optB88-vdW on rev-vdW-DF2 geometries gives an ordered monolayer of the thiol C11H22S (R-SH → RS* + H*, R = undec-10-enyl, H* on a surface anion) on pristine AlN(10-10) (grafting density 3.24 molecules/nm², 1 per simulation cell) (remark: this kind of calculation missed its lab check; such changes were mostly too negative) a change in work function on coating (the step in the vacuum level, with no band bending) of -0.63 eV.

r2SCAN+rVV10 on rev-vdW-DF2 geometries predicts that an ordered monolayer of the phosphonic acid C11H26NO3P (R-PO(OH)2 → RPO3H* + ½ H2, R = 11-aminoundecyl) on (0001) face of bare cobalt (grafting density 3.81 molecules/nm², 1 per simulation cell) (remark: this kind of calculation missed its lab check; such changes were mostly too negative) has a change in work function on coating of -2.55 eV.

BEEF-vdW on rev-vdW-DF2 geometries predicts that an ordered monolayer of the phosphonic acid C6H2F5O3P (R-PO(OH)2 → RPO3H* + H*, R = pentafluorophenyl, H* on a surface anion) on bare m-WO3(001) surface (grafting density 1.84 molecules/nm², 1 per simulation cell) (remark: this kind of calculation missed its lab check; such changes were mostly too negative; protons moved, so the layer isn't quite the equation's product) has a change in work function on coating (the step in the vacuum level, with no band bending) of -0.76 eV.

optB88-vdW on rev-vdW-DF2 geometries gives an ordered monolayer of the phosphonic acid C4H11O3P (R-PO(OH)2 → RPO3H* + ½ H2, R = butyl) on bare Ru(10-10) (4.36 molecules per nm², 1 per cell) (remark: this kind of calculation missed its lab check; such changes were mostly too negative; noisy by about 0.05 eV) a change in work function on coating of -1.51 eV.

optB88-vdW on rev-vdW-DF2 geometries gives an ordered monolayer of the carboxylic acid C9H18O2 (R-COOH → RCOO* + H*, R = octyl, H* on a surface anion) on pristine GaN(10-10) (grafting density 2.43 molecules/nm², 2 per simulation cell) (remark: this kind of calculation missed its lab check; such changes were mostly too negative) a change in work function on coating (the step in the vacuum level, with no band bending) of -1.17 eV.

rev-vdW-DF2 predicts that an ordered monolayer of the carboxylic acid C11H5F17O2 (R-COOH → RCOO* + H*, R = 1H,1H,2H,2H-perfluorodecyl, H* on a surface anion) on pristine MgO(100) (grafting density 3.79 molecules/nm², 2 per simulation cell) (remark: this kind of calculation missed its lab check; such changes were mostly too negative) has a change in work function on coating (the step in the vacuum level, with no band bending) of 2.83 eV.

r2SCAN+rVV10 on rev-vdW-DF2 geometries gives an ordered monolayer of the sulfonic acid C12H26O3S (R-SO3H → RSO3* + H*, R = dodecyl, H* on a surface anion) on bare RuO2(110) (3.4 molecules per nm², 2 per cell) (remark: this kind of calculation missed its lab check; r2SCAN+rVV10's magnetism here may be an artefact; such changes were mostly too negative; without spin, though the layer may be magnetic) a change in work function on coating of 0.02 eV.

r2SCAN+rVV10 on rev-vdW-DF2 geometries gives an ordered monolayer of the silanetriol C10H7F17O3Si (O-H* + R-Si(OH)3 → O-Si(OH)2R* + H2O, R = 1H,1H,2H,2H-perfluorodecyl) on hydroxylated wurtzite ZnO(0001), with 5.6 bridging OH per nm² (grafting density 2.77 molecules/nm², 1 per simulation cell) (remark: this kind of calculation missed its lab check; the polar slab has an unscreened field; such changes were mostly too negative; the silanes aren't cross-linked; protons moved, so the layer isn't quite the equation's product; includes a rearrangement of the surface) a change in work function on coating (the step in the vacuum level, with no band bending) of 3.40 eV.

optB88-vdW on rev-vdW-DF2 geometries predicts that an ordered monolayer of the amine C10H6F17N (R-NH2 → RNH2*, R = 1H,1H,2H,2H-perfluorodecyl) on bare TiO2(110) in the rutile structure (grafting density 3.49 molecules/nm², 2 per simulation cell) (remark: this kind of calculation missed its lab check; sensitive to the slab's thickness; such changes were mostly too negative) has a change in work function on coating (the step in the vacuum level, with no band bending) of -0.75 eV.

optB88-vdW on rev-vdW-DF2 geometries predicts that an ordered monolayer of the thiol C6H6S (R-SH → RS* + ½ H2, R = phenyl) on pristine RuAl(110) (grafting density 3.19 molecules/nm², 2 per simulation cell) (remark: this kind of calculation missed its lab check; r2SCAN+rVV10's magnetism here may be an artefact; such changes were mostly too negative; noisy by about 0.05 eV; a ring has leant over, and binds through its carbons) has a change in work function on coating of -1.23 eV.

optB88-vdW on rev-vdW-DF2 geometries predicts that an ordered monolayer of the thiol C18H38S (R-SH → RS* + ½ H2, R = octadecyl) on (0001) face of bare titanium (grafting density 5.39 molecules/nm², 2 per simulation cell) (remark: this kind of calculation missed its lab check; r2SCAN+rVV10's magnetism here may be an artefact; such changes were mostly too negative; noisy by about 0.05 eV; without spin, though the layer may be magnetic) has a change in work function on coating of -2.09 eV.

r2SCAN+rVV10 on rev-vdW-DF2 geometries gives an ordered monolayer of the carboxylic acid C7H5F9O2 (R-COOH → RCOO* + ½ H2, R = 1H,1H,2H,2H-perfluorohexyl) on pristine TiN(100) (grafting density 2.8 molecules/nm², 1 per simulation cell) (remark: this kind of calculation missed its lab check; such changes were mostly too negative) a change in work function on coating of 0.84 eV.